Simulation summary

* HfZrO4 [Pc, monoclinic], yttrium replacing zirconium adjacent to titanium replacing hafnium (YZr–TiHf), polar orthorhombic phase, Hf and Zr in alternate (001) planes, charge 0, spin 1/2, about C1 symmetry, nucleus: O with 1 Ti at 2.03 Å, 1 Hf at 2.11 Å, 1 O at 2.23 Å and 1 Y at 2.38 Å, with the most spin: HSE06 (remark: a lower, rearranged state exists) ¹⁷O isotropic hyperfine coupling constant -62.1 MHz, A_dip(¹⁷O) (A∥ = A_iso + 2A_dip) -78.4 MHz, eQV_zz/h at the ¹⁷O nucleus -7.53 MHz, asymmetry of the EFG tensor 0.37, N↑ − N↓ in the atom's Voronoi cell 0.497 electrons, s-orbital spin population in the atom's PAW sphere 0.011 electrons
* m-HfO2, yttrium replacing hafnium adjacent to tantalum replacing hafnium (YHf–TaHf), charge +1, spin 1/2, about C1 symmetry, nucleus: O with 1 Ta at 1.90 Å, 1 Hf at 2.18 Å and 1 Y at 2.21 Å, 2.88 Å from the atom with the most spin: r2SCAN on HSE06 geometries (remark: in a test radical the isotropic part was over 25% off the all-electron value) ¹⁷O isotropic hyperfine coupling constant -4.99 MHz, A_dip(¹⁷O) (A∥ = A_iso + 2A_dip) -4.68 MHz
* baddeleyite (ZrO2), oxygen self-interstitial adjacent to silicon replacing zirconium (O_i–Si_Zr), charge -1, spin 1/2, about C1 symmetry, nucleus: O with 1 Si at 1.63 Å and 1 Zr at 2.26 Å, part of the defect and with the most spin: DD-PBE0 on HSE06 geometries (remark: this charge is never the stable one) ¹⁷O isotropic hyperfine coupling constant -87.7 MHz, A_dip(¹⁷O) (A∥ = A_iso + 2A_dip) -78.5 MHz, eQV_zz/h at the ¹⁷O nucleus -6.45 MHz, N↑ − N↓ in the atom's Voronoi cell 0.466 electrons
* alpha-Al2O3 [R-3c, rhombohedral], ruthenium replacing aluminum (RuAl), charge 0, spin 1/2, about C3 symmetry, nucleus: O with 4 Al at 1.84 to 1.99 Å, 4.38 Å from the atom with the most spin, mean of 3 alike: DD-PBE0 on HSE06 geometries ¹⁷O isotropic hyperfine coupling constant -1.25 MHz, A_dip(¹⁷O) (A∥ = A_iso + 2A_dip) -0.34 MHz, eQV_zz/h at the ¹⁷O nucleus 2.25 MHz, N↑ − N↓ in the atom's Voronoi cell 0.001 electrons
* zircon (ZrSiO4), nitrogen replacing oxygen adjacent to nitrogen replacing oxygen (NO–NO), charge -1, spin 1/2, about C1 symmetry, nucleus: O with 1 Si at 1.62 Å and 2 Zr at 2.21 to 2.24 Å, 2.87 Å from the atom with the most spin: DD-PBE0 on HSE06 geometries (remark: this charge is never the stable one) ¹⁷O isotropic hyperfine coupling constant -8.11 MHz, A_dip(¹⁷O) (A∥ = A_iso + 2A_dip) -2.70 MHz, N↑ − N↓ in the atom's Voronoi cell 0.015 electrons
* bixbyite In2O3 [Ia-3], C on O's site next to Sn on In's site, charge 0, spin 1/2, on the In site with 6 O at a mean 2.18 Å, about C1 symmetry, nucleus: O with 4 In at 2.16 to 2.21 Å, 2.91 Å from the atom with the most spin: PBEsol on HSE06 geometries ¹⁷O isotropic hyperfine coupling constant -18.2 MHz, A_dip(¹⁷O) (A∥ = A_iso + 2A_dip) -8.75 MHz, eQV_zz/h at the ¹⁷O nucleus 0.74 MHz, N↑ − N↓ in the atom's Voronoi cell 0.056 electrons
* beta-Ga2O3 [C2/m, monoclinic], silicon replacing gallium adjacent to calcium replacing gallium (SiGa–CaGa), charge +1, spin 1/2, on the Ga site with 4 O at a mean 1.84 Å and the Ga site with 6 O at a mean 2.00 Å, about C1 symmetry, nucleus: O with 3 Ga at 1.84 to 1.96 Å, 2.84 Å from the atom with the most spin: PBEsol on HSE06 geometries ¹⁷O isotropic hyperfine coupling constant -8.40 MHz, A_dip(¹⁷O) (A∥ = A_iso + 2A_dip) -14.5 MHz, eQV_zz/h at the ¹⁷O nucleus 3.56 MHz, N↑ − N↓ in the atom's Voronoi cell 0.092 electrons
* B1 MgO, missing magnesium atom adjacent to nitrogen replacing oxygen (VMg–NO), charge +1, spin 1, about Cs symmetry, nucleus: O with 6 Mg at 2.07 to 2.15 Å, 3.95 Å from the atom with the most spin, mean of 2 alike: DD-PBE0 on HSE06 geometries ¹⁷O isotropic hyperfine coupling constant -0.56 MHz, A_dip(¹⁷O) (A∥ = A_iso + 2A_dip) -0.38 MHz, eQV_zz/h at the ¹⁷O nucleus 0.54 MHz, N↑ − N↓ in the atom's Voronoi cell 0.003 electrons
* anatase TiO2, chromium replacing titanium (CrTi), charge -1, spin 3/2, about D2d symmetry, nucleus: O with 2 Ti at 1.90 to 1.91 Å and 1 Cr at 1.98 Å, 1.98 Å from the atom with the most spin, mean of 2 alike: DD-PBE0 on HSE06 geometries ¹⁷O isotropic hyperfine coupling constant 1.46 MHz, A_dip(¹⁷O) (A∥ = A_iso + 2A_dip) 1.25 MHz, eQV_zz/h at the ¹⁷O nucleus 1.88 MHz, N↑ − N↓ in the atom's Voronoi cell 0.017 electrons
* wurtzite ZnO [P6_3mc, hexagonal], missing zinc atom adjacent to silver replacing zinc (VZn–AgZn), charge -2, spin 1/2, about Cs symmetry, nucleus: O with 3 Zn at 1.89 Å, 3.33 Å from the atom with the most spin, mean of 2 alike: PBEsol on HSE06 geometries ¹⁷O isotropic hyperfine coupling constant -7.15 MHz, A_dip(¹⁷O) (A∥ = A_iso + 2A_dip) -1.59 MHz, eQV_zz/h at the ¹⁷O nucleus 4.06 MHz, N↑ − N↓ in the atom's Voronoi cell 0.011 electrons
* zircon-type HfSiO4, cobalt replacing hafnium (CoHf), charge +1, spin 3, about C1 symmetry, nucleus: O with 1 Si at 1.64 Å, 1 Co at 1.93 Å and 1 Hf at 2.28 Å, 1.93 Å from the atom with the most spin: r2SCAN on HSE06 geometries (remark: a lower, rearranged state exists; the ground state is unsure; in a test radical the isotropic part was over 25% off the all-electron value) ¹⁷O isotropic hyperfine coupling constant -18.3 MHz, A_dip(¹⁷O) (A∥ = A_iso + 2A_dip) -1.77 MHz
* monoclinic InGaZnO4 [P2/m, monoclinic], antisite zinc on the gallium sublattice adjacent to tungsten replacing indium (ZnGa–WIn), Ga and Zn ordered in rows, charge +1, spin 1/2, on the In site with 6 O at a mean 2.19 Å, about C1 symmetry, nucleus: O with 1 W at 2.03 Å, 1 Zn at 2.04 Å and 2 In at 2.21 to 2.24 Å, 2.03 Å from the atom with the most spin: DD-PBE0 on HSE06 geometries ¹⁷O isotropic hyperfine coupling constant -2.51 MHz, A_dip(¹⁷O) (A∥ = A_iso + 2A_dip) -4.96 MHz, eQV_zz/h at the ¹⁷O nucleus -1.09 MHz, N↑ − N↓ in the atom's Voronoi cell 0.042 electrons